DFT results

According to SevenNet-l3i5 (machine-learned potential), AlCu7 (P-6m2) has a formation energy of -0.10 eV per atom. At the GGA-PBEsol level, TiV3C2N2 (P-6m2) shows a formation energy of -0.78 eV per atom. At the MS-PBEl level, IrNi12Ga3 (No. 123) (remark: doubtful: it includes the strain energy of another functional's geometry) shows a formation energy of -0.22 eV per atom. At the GGA-PBEsol level, VRu (No. 74) shows a formation energy of -0.22 eV per atom. At the HSE level, La3PbN2 (No. 139) (remark: doubtful: it includes the strain energy of another functional's geometry) shows a formation energy of -1.18 eV per atom. According to PET-OMat-S (machine-learned potential), In2Al2As3Sb (No. 160) has a formation energy of -0.24 eV per atom. At the rev-vdW-DF2 level, LuCu3P2 (No. 164) shows a formation energy of -0.54 eV per atom. According to GGA-PBEsol, TaNb3Ru2Si4 (No. 8) has a formation energy of -0.67 eV per atom. According to r²SCAN, TaRuPd4 (F-43m) has a formation energy of 0.14 eV per atom. At the GGA-PBEsol level, HfNi2Zn (No. 123) shows a formation energy of -0.36 eV per atom. At the HSE level, PtHg4Cu3 (No. 47) shows a formation energy of 0.01 eV per atom. According to r²SCAN, LaZn2GeC (No. 63) has a formation energy of -0.18 eV per atom.